SevenNet-0 (machine-learned potential) gives CoRu2 (space group Fm-3m) a formation energy of 0.6 eV/atom.

DFT-PBEsol gives In3Al5Sb8 (space group Cm) (+1% biaxial strain in the (010) plane) a calculated band gap of 0.5 eV.

DFT-PBE predicts that ordered Ge1.5Si1.5N4 (space group P-6) (remark: doubtful: it includes the strain energy of another functional's geometry) has a formation energy of -0.5 eV/atom.

rigid-ion Morse (force field) gives rhombohedral BaTiO3 (space group R3m) (+1.6% biaxial strain in the (10-10) plane, other dimensions held) a minimum optical phonon frequency ω_min at the Γ point (imaginary modes negative) of 178.6 cm-1.

DFT-PBE gives HgZnGaSb2 (space group P2/m) a crystallographic density D_x of 7.205 g/cm³, an average distance from each atom to its closest neighbor of 2.880 angstrom, a lattice parameter a of 4.436 angstrom, a lattice constant b of 4.248 angstrom, a cell parameter along the c axis of 7.407 angstrom and a conventional-cell β of 107.0 °.

DFT-PBEsol gives MgCoO2 (space group R-3m) a density of electronic states g(E) within roughly 0.2 eV on either side of the Fermi level of 0.676 states/eV per atom, a mean Fermi speed of 1.279 10⁵ m/s, a DOS spin polarization near E_F of -100 % and a maximum atom-resolved spin moment of 2.557 μB.

PBE+U predicts that Cr2Fe3O8 (space group Cmce) has a volume of 11 Å3/atom.

DFT-r2SCAN gives cesium titanium trichloride (space group P6_3/mmc) (remark: doubtful) a maximum atom-resolved spin moment of 1.492 μB.

WC gives ordered AlP0.875Sb0.125 (space group Cm) (remark: doubtful) a conduction-band effective mass of 0.33 m_e.

PET-OMAD-S (machine-learned potential) predicts that Ti3B2Si (space group P63/mmc) (remark: without LO-TO splitting) has a top zone-centre optical mode of 592 cm-1.

DFT-PBE gives Ga2AlBAs4 (space group Pm) (-0.75% [100] uniaxial strain) a lattice parameter a of 5.524 angstrom, a lattice constant b of 3.889 angstrom, a cell parameter along the c axis of 7.831 angstrom, a crystallographic density D_x of 4.707 g/cm³, an average distance from each atom to its closest neighbor of 2.297 angstrom and a minimum distance from Al to its nearest neighbors of 2.439 angstrom.

PW91 gives Cs2PtAuH6 (space group Fm-3m) a minimum optical phonon frequency ω_min at the Γ point (imaginary modes negative) of 19.40 cm-1.

DFT (LDA) predicts that Co2PtNiSi4 (space group Pm) has a volume of 12 Å3/atom.

PET-OMat-S (machine-learned potential) gives ordered Cd0.5Zn0.5O (space group R3m) (+2% [0001] uniaxial strain) a minimum optical phonon frequency ω_min at the Γ point (imaginary modes negative) of 67.77 cm-1.

DFT-PBEsol gives ordered Sc0.6In0.4N (space group R-3m) (-1.2% [0001] uniaxial strain) a lattice parameter a of 3.242 angstrom, a cell parameter along the c axis of 38.44 angstrom, a crystallographic density D_x of 6.187 g/cm³, an average distance from each atom to its closest neighbor of 2.250 angstrom, a minimum distance from In to its nearest neighbors of 2.308 angstrom and a largest In–ligand distance in the first coordination shell of 2.309 angstrom.

DFT-r2SCAN gives IrCo2PtSi4 (space group Pm) a volume of 13 Å3/atom.

PBE+D3(BJ) gives ordered GaSe0.875S0.125 (space group P3m1) (+1% biaxial (0001) strain at constant perpendicular cell length) a calculated direct band gap of 0.626 eV.

DFT-PBE gives ordered Mg0.5Zn0.5F2 (space group P-42_1m) (ε_biax = +2% in the (001) plane) a lattice parameter a of 4.842 angstrom, a cell parameter along the c axis of 6.177 angstrom, a crystallographic density D_x of 3.800 g/cm³, an average distance from each atom to its closest neighbor of 2.029 angstrom, a minimum distance from Mg to its nearest neighbors of 2.021 angstrom and a largest Mg–ligand distance in the first coordination shell of 2.070 angstrom.

DFT (LDA) predicts that CoNi2Si6 (space group Immm) (-0.8% biaxial strain in the (001) plane) has a calculated band gap of 0.0 eV.

PET-OMAD-S (machine-learned potential) predicts that Ga6P3As2Sb (space group P3m1) has a formation energy of -0.3 eV/atom.

DFT-PBE predicts that hafnium disulfide (space group Pa-3) has a total energy with respect to the P42/nmc structure of 14.07 meV per atom.

MACE-MPA-0 (machine-learned potential) predicts that H2CdSiO4 (space group Pm) has a bulk modulus B_0 of 125 GPa.

PET-OMat-S (machine-learned potential) gives GeSi5N8 (space group Pm) (+2% biaxial strain in the (001) plane) a ΔE vs. the undeformed cell of 11.19 meV per atom and a direction-averaged in-plane stress σ_ip (positive for tension) of 8.030 GPa.

SCAN predicts that AgTe (space group P6_3mc) (remark: doubtful: it includes the strain energy of another functional's geometry) has a total energy with respect to the Pnma structure of 142.1 meV per atom.